First-principles data

At the r²SCAN+rVV10 with HSE06 band edges level, the orthorhombic SrZrO₃(010)/tetragonal BaTiO₃(100) heterojunction shows a valence band lineup (SrZrO₃ measured from BaTiO₃) of -0.48 eV and a conduction band lineup (SrZrO₃ measured from BaTiO₃) of 1.53 eV.
According to r²SCAN+rVV10 with HSE06 band edges, the monoclinic HfO₂(101̄)/orthorhombic SrGd₂O₄(001) heterojunction (remark: 4f levels left out) has a valence band lineup (HfO₂ measured from SrGd₂O₄) of 0.00 eV and a conduction band lineup (HfO₂ measured from SrGd₂O₄) of 0.57 eV.
At the r²SCAN+rVV10 with HSE06 band edges level, the orthorhombic Al₄CO₄(110)/rhombohedral ZnTiO₃(0001) heterojunction shows a valence band lineup (Al₄CO₄ measured from ZnTiO₃) of 0.92 eV and a conduction band lineup (Al₄CO₄ measured from ZnTiO₃) of 1.37 eV.
At the r²SCAN+rVV10 level, the cubic Ge(110)/tetragonal AlInP₂(100) [zincblende (110)] heterojunction, fit 3 (remark: this method missed its lab check) shows a valence band lineup (Ge measured from AlInP₂) of 1.16 eV and a conduction band lineup (Ge measured from AlInP₂) of -0.27 eV.
According to r²SCAN+rVV10 with HSE06 band edges, the zinc-blende AlSb(110)/monoclinic Al₂O₃(100) heterojunction has a valence band lineup (AlSb measured from Al₂O₃) of 2.76 eV and a conduction band lineup (AlSb measured from Al₂O₃) of -2.32 eV.
According to r²SCAN+rVV10 with HSE06 band edges, the trigonal CaMg₂As₂(0001)/benitoite-type BaTiSi₃O₉(0001) heterojunction has a valence band lineup (CaMg₂As₂ measured from BaTiSi₃O₉) of 2.92 eV and a conduction band lineup (CaMg₂As₂ measured from BaTiSi₃O₉) of -0.30 eV.
At the r²SCAN+rVV10 with HSE06 band edges level, the cubic CeO₂(111)/monoclinic LaNbO₄(221̄) heterojunction shows a valence band lineup (CeO₂ measured from LaNbO₄) of -0.10 eV and a conduction band lineup (CeO₂ measured from LaNbO₄) of -1.88 eV.
According to r²SCAN+rVV10, the tetragonal AgAlSe₂(103)/tetragonal AgInS₂(103) heterojunction, fit 4 (remark: not checked against measurements) has a valence band lineup (AgAlSe₂ measured from AgInS₂) of 0.02 eV and a conduction band lineup (AgAlSe₂ measured from AgInS₂) of 1.00 eV.
According to r²SCAN+rVV10 with dielectric-dependent hybrid r²SCAN band edges, P-4m2 AlGaAs2(001) [zincblende (100)] on F-43m CuBr(100), fit 2 (remark: not checked against measurements) has a valence band lineup (AlGaAs₂ measured from CuBr) of 0.21 eV and a conduction band lineup (AlGaAs₂ measured from CuBr) of -0.61 eV.
According to r²SCAN+rVV10 with HSE06 band edges, the zircon-type TbAsO₄(100)/hexagonal CdSe(101̄0) heterojunction (remark: 4f levels left out) has a valence band lineup (TbAsO₄ measured from CdSe) of -3.48 eV and a conduction band lineup (TbAsO₄ measured from CdSe) of 1.06 eV.
According to r²SCAN+rVV10, I-42d ZnSiAs2(101) on I-42d ZnGeP2(101), fit 2 (remark: not checked against measurements) has a valence band lineup (ZnSiAs₂ measured from ZnGeP₂) of 0.23 eV and a conduction band lineup (ZnSiAs₂ measured from ZnGeP₂) of 0.16 eV.
At the r²SCAN+rVV10 with HSE06 band edges level, the cubic SrS(100)/tetragonal CdSnP₂(100) heterojunction shows a valence band lineup (SrS measured from CdSnP₂) of 0.26 eV and a conduction band lineup (SrS measured from CdSnP₂) of 2.48 eV.
According to r²SCAN+rVV10 with HSE06 band edges, the triclinic HfZrO₄(110) [baddeleyite (110)]/orthorhombic PtF₄(010) heterojunction has a valence band lineup (HfZrO₄ measured from PtF₄) of 0.74 eV and a conduction band lineup (HfZrO₄ measured from PtF₄) of 2.81 eV.
At the HSE level, F-43m GaP(110) on P-4m2 Ga2AsP(100) [zincblende (110)], fit 3 (remark: this method missed its lab check) shows a valence band lineup (GaP measured from Ga₂AsP) of -0.34 eV and a conduction band lineup (GaP measured from Ga₂AsP) of 0.11 eV.
At the r²SCAN+rVV10 with HSE06 band edges level, R-3 CaPtF6(01-12) on P-4m2 Ga2AsP(100) [zincblende (110)] shows a valence band lineup (CaPtF₆ measured from Ga₂AsP) of -3.97 eV and a conduction band lineup (CaPtF₆ measured from Ga₂AsP) of -1.08 eV.
At the r²SCAN+rVV10 with HSE06 band edges level, the cubic AlP(110)/tetragonal AlGaAs₂(100) [zincblende (110)] heterojunction, fit 3 (remark: this method missed its lab check) shows a valence band lineup (AlP measured from AlGaAs₂) of -0.94 eV and a conduction band lineup (AlP measured from AlGaAs₂) of -0.42 eV.
At the r²SCAN+rVV10 with HSE06 band edges level, the PbFCl-type BaHBr(001)/tetragonal Sr₂TiO₄(001) heterojunction shows a valence band lineup (BaHBr measured from Sr₂TiO₄) of -1.28 eV and a conduction band lineup (BaHBr measured from Sr₂TiO₄) of -0.74 eV.
At the HSE level, the tetragonal AlInAs₂(100) [zincblende (110)]/tetragonal InGaAs₂(112) [zincblende (110)] heterojunction, fit 3 (remark: not checked against measurements) shows a valence band lineup (AlInAs₂ measured from InGaAs₂) of -0.23 eV and a conduction band lineup (AlInAs₂ measured from InGaAs₂) of 0.60 eV.
According to r²SCAN+rVV10 with HSE06 band edges, the trigonal SrZn₂P₂(101̄1)/hexagonal GaN(101̄0) heterojunction has a valence band lineup (SrZn₂P₂ measured from GaN) of 1.66 eV and a conduction band lineup (SrZn₂P₂ measured from GaN) of -0.10 eV.
At the r²SCAN+rVV10 with HSE06 band edges level, the orthorhombic Sb₂S₃(100)/orthorhombic Ge₂ON₂(110) heterojunction shows a valence band lineup (Sb₂S₃ measured from Ge₂ON₂) of 1.94 eV and a conduction band lineup (Sb₂S₃ measured from Ge₂ON₂) of -0.74 eV.
At the r²SCAN+rVV10 with HSE06 band edges level, F-43m GaN(110) on Fm-3m PbS(100) shows a valence band lineup (GaN measured from PbS) of -1.42 eV.
According to r²SCAN+rVV10 with HSE06 band edges, the orthorhombic BaAu₂P₄(001)/cubic ZnS(110) heterojunction has a valence band lineup (BaAu₂P₄ measured from ZnS) of 1.14 eV and a conduction band lineup (BaAu₂P₄ measured from ZnS) of -1.50 eV.
According to HSE, the cubic ZnSe(100)/tetragonal AlInP₂(001) [zincblende (100)] heterojunction, fit 4 (remark: not checked against measurements) has a valence band lineup (ZnSe measured from AlInP₂) of 0.05 eV and a conduction band lineup (ZnSe measured from AlInP₂) of 0.22 eV.
According to r²SCAN+rVV10 with HSE06 band edges, the cubic ZnSe(110)/hexagonal WSe₂(0001) heterojunction has a valence band lineup (ZnSe measured from WSe₂) of -0.98 eV and a conduction band lineup (ZnSe measured from WSe₂) of -0.05 eV.
According to r²SCAN+rVV10 with HSE06 band edges, the orthorhombic MoO₃(100)/orthorhombic LaOS(110) heterojunction has a valence band lineup (MoO₃ measured from LaOS) of -2.97 eV and a conduction band lineup (MoO₃ measured from LaOS) of -2.28 eV.
At the r²SCAN+rVV10 level, the cubic CdTe(110)/tetragonal CdZnTe₂(100) [zincblende (110)] heterojunction (remark: not checked against measurements) shows a valence band lineup (CdTe measured from CdZnTe₂) of -0.09 eV and a conduction band lineup (CdTe measured from CdZnTe₂) of -0.28 eV.
According to r²SCAN+rVV10 with HSE06 band edges, P4/nmm SrHBr(001) on R-3m KTbS2(10-14) (remark: 4f levels left out) has a valence band lineup (SrHBr measured from KTbS₂) of -0.81 eV and a conduction band lineup (SrHBr measured from KTbS₂) of 0.82 eV.
According to r²SCAN+rVV10 with HSE06 band edges, the tetragonal AgInSe₂(110)/cubic TiCoSb(110) heterojunction has a valence band lineup (AgInSe₂ measured from TiCoSb) of -0.63 eV and a conduction band lineup (AgInSe₂ measured from TiCoSb) of -1.15 eV.
According to r²SCAN+rVV10 with HSE06 band edges, the wurtz-stannite Cu₂MgSiS₄(110)/rhombohedral Sr₂NBr(101̄1) heterojunction has a valence band lineup (Cu₂MgSiS₄ measured from Sr₂NBr) of -0.96 eV and a conduction band lineup (Cu₂MgSiS₄ measured from Sr₂NBr) of -0.73 eV.
According to r²SCAN+rVV10 with HSE06 band edges, P21/c Ba3P14(011) on Pmn21 Cu2MgSiSe4(010) has a valence band lineup (Ba₃P₁₄ measured from Cu₂MgSiSe₄) of -0.01 eV and a conduction band lineup (Ba₃P₁₄ measured from Cu₂MgSiSe₄) of 0.31 eV.
According to r²SCAN+rVV10 with HSE06 band edges, Fm-3m Mg2Si(111) on Fm-3m CaF2(111) has a valence band lineup (Mg₂Si measured from CaF₂) of 7.47 eV and a conduction band lineup (Mg₂Si measured from CaF₂) of -1.49 eV.
At the r²SCAN+rVV10 with HSE06 band edges level, the monoclinic Y₂SiO₅(111̄)/tetragonal BaTe₃(101) heterojunction shows a valence band lineup (Y₂SiO₅ measured from BaTe₃) of -2.52 eV and a conduction band lineup (Y₂SiO₅ measured from BaTe₃) of 2.66 eV.